Calculated properties

1. Cu3GeO4 (Pmn21): MACE-MPA-0 (machine-learned potential) ΔH_f -1.0 eV per atom
2. Y8S7 (I4/mmm), Sc substituting for Y (6-fold site), 1 in 16: DFT (PBEsol) calculated energy gap between occupied and unoccupied states 0.000 eV
3. Ag1 Au1 K2 Se2 (Amm2): MACE-MPA-0 (machine-learned potential) bulk modulus B 29 GPa
4. FeGaAl (I4mm), (110) surface, 10.7 Å film: rSCAN work function Φ 4.5 eV
5. PdIn4 (P4/nbm), (101) surface, 8.5 Å film: DFT (PBEsol) mean density of states in a window of roughly ±0.2 eV centred on E_F 0.489 states/eV per atom
6. (001)-oriented Ca1 O2 surface (Immm), 13.7 Å film: DFT (r2SCAN) ionization energy 4.1 eV
7. (010)-oriented Sc1 Sn1 Zn1 surface (Pnma), 4.3 Å film: r2SCAN+SOC mean density of states in a window of roughly ±0.2 eV centred on E_F 0.909 states/eV per atom
8. Sc3CuO6 (P-1): MACE-MPA-0+D3(BJ) (machine-learned potential) ΔH_f -2.9 eV per atom
9. Ba1 Ca3 O4 (Pm3̄m): DFT-LDA (remark: doubtful: the cell and its end members may not have kept one structure) energy of mixing ΔE_mix (reference states: BaO and CaO, both in space group Fm3̄m) 191.3 meV per atom
10. Ga3 Mg3 Pd2 Rh1 (P6̄2m): DFT-LDA mean density of states in a window of roughly ±0.4 eV centred on E_F 0.418 states/eV per atom
11. Zr2Ti2VN5 (R-3m), Na substituting for Zr, 1 in 8: DFT (PBEsol) (remark: doubtful: the cells may differ in a second way, such as a distortion that only some of them made, so their differences needn't come from the stated change) mean density of states in a window of roughly ±0.4 eV centred on E_F 0.421 states/eV per atom
12. (001)-oriented Ru2 Ta1 surface (I4₁/amd), 18.0 Å film: DFT (PBEsol) mean density of states in a window of roughly ±0.2 eV centred on E_F 0.933 states/eV per atom
13. RbLaSiC4N8 (I-4), neutral N vacancy (3-fold site), 30-atom cell, from the pure elements: DFT (PBEsol) formation energy 3.1 eV
14. Li1 Nb2 O12 Sr4 Ta1 (I4/mmm): hybrid DFT (HSE06) ΔH_f -3.0 eV per atom
15. Hf1 Nb1 Rh6 (P6̄m2), Au(Rh) (site 2 of 2), 1 in 18: HISS mean density of states in a window of roughly ±0.4 eV centred on E_F 0.561 states/eV per atom
16. UCdO4 (R-3m), Tl substituting for Cd, 1 in 4: DFT (r2SCAN) substitution energy 1.9 eV